First-principles data

Formula; Theory; Result
tungsten carbide (10-10)/germanium(100); r2SCAN+rVV10; "shortest distance across 2.04 Å; interface dipole 1.02 eV"
molybdenum disilicide (101)/beryllium selenide (110); r2SCAN+rVV10; "shortest distance across 2.17 Å; interface dipole 0.365 eV"
tungsten disilicide (101)/aluminum antimonide (110); r2SCAN+rVV10; "shortest distance across 2.50 Å; interface dipole 0.980 eV"
Ti2AlC(0001)/aluminum nitride (0001)B, fit 2; r2SCAN+rVV10; "shortest distance across 2.32 Å; interface dipole 1.40 eV"
indium(101)/Hf2N2S(01-11); r2SCAN+rVV10; "shortest distance across 2.30 Å; interface dipole -0.0869 eV"
NbPd3(001)/titanium dioxide (112) (I41/amd); r2SCAN+rVV10; "shortest distance across 1.92 Å; interface dipole -0.711 eV"
pentavanadium trisilicide (101)/aluminum nitride (10-10); r2SCAN+rVV10; "shortest distance across 1.82 Å; interface dipole -0.0615 eV"
Zr3Al3C5(0001)/barium stannate (100), fit 2; r2SCAN+rVV10; "shortest distance across 1.81 Å; interface dipole -0.209 eV"
zinc oxide (11-20)/bismuth metasilicate (100); r2SCAN+rVV10; "shortest distance across 1.95 Å; interface dipole -0.583 eV"
Pm-3m ScPd3(110) on Pmc21 AlGaN2(100) [wurtzite (11-20)], fit 2; r2SCAN+rVV10; "shortest distance across 2.12 Å; interface dipole -0.751 eV"
Fm-3m RbH(100) on Fd-3m Si(100); r2SCAN+rVV10; "shortest distance across 1.52 Å; interface dipole -1.72 eV"
aluminum phosphate (10-10)/trigonal silica(10-10); r2SCAN+rVV10; shortest distance across 1.67 Å
silver(100)/tantalum oxynitride (11-1); r2SCAN+rVV10; "shortest distance across 2.23 Å; interface dipole -0.112 eV"
P-62m TaN(10-10) on P63/mmc WSe2(0001); r2SCAN+rVV10; shortest distance across 2.76 Å
dimolybdenum boride (101)/boron arsenide (110); r2SCAN+rVV10; "shortest distance across 2.10 Å; interface dipole -0.866 eV"
silver(100)/scandium fluoride (100); r2SCAN+rVV10; "shortest distance across 2.62 Å; interface dipole -0.339 eV"
strontium(10-11)/sodium chloride (100); r2SCAN+rVV10; "shortest distance across 3.07 Å; interface dipole 1.06 eV"
molybdenum diphosphide (111)/zinc selenide (110); r2SCAN+rVV10; "shortest distance across 2.37 Å; interface dipole -0.00256 eV"
P-3m1 ZrTe2(0001) on P63mc AlN(10-10); r2SCAN+rVV10; "shortest distance across 2.94 Å; interface dipole -0.119 eV"
tetrairon nitride (110)/zinc silicon arsenide (110); r2SCAN+rVV10; "shortest distance across 2.39 Å; interface dipole -0.542 eV"
Pd3Te2(010)/cubic zinc sulfide (100), fit 2; r2SCAN+rVV10; "shortest distance across 2.46 Å; interface dipole 0.0234 eV"
P41212 Ti5Si4(100) on F-43m BAs(111)B, fit 3; r2SCAN+rVV10; "shortest distance across 2.06 Å; interface dipole -0.947 eV"
LaZn5(0001)/sodium chloride (100); r2SCAN+rVV10; "shortest distance across 3.05 Å; interface dipole 1.04 eV"
aluminum fluoride (10-11)/aluminum phosphate (0001), fit 2; r2SCAN+rVV10; shortest distance across 1.72 Å
copper(111)/boron arsenide (111)B; r2SCAN+rVV10; "shortest distance across 1.89 Å; interface dipole -0.318 eV"
hexagonal cobalt(10-11)/AlGaN2(010) [wurtzite (10-10)]; r2SCAN+rVV10; "shortest distance across 2.09 Å; interface dipole 0.169 eV"
tetragonal molybdenum dioxide (100)/tetragonal zirconia(001), fit 2; r2SCAN+rVV10; "shortest distance across 1.96 Å; interface dipole 1.30 eV"
Fm-3m ZrB12(100) on Pna21 MgSiN2(010), fit 2; r2SCAN+rVV10; "shortest distance across 1.47 Å; interface dipole 1.32 eV"
P63/mmc Be(0001) on Fm-3m CaS(100); r2SCAN+rVV10; "shortest distance across 2.14 Å; interface dipole 1.54 eV"
titanium ditelluride (0001)/MgO2H2(0001); r2SCAN+rVV10; "shortest distance across 2.79 Å; interface dipole 0.282 eV"
P63/mmc Ti(0001) on P63/mmc WSe2(0001); r2SCAN+rVV10; "shortest distance across 2.56 Å; interface dipole 0.429 eV"
Nb3Si(110)/ruthenium diphosphide (010); r2SCAN+rVV10; "shortest distance across 2.45 Å; interface dipole -0.595 eV"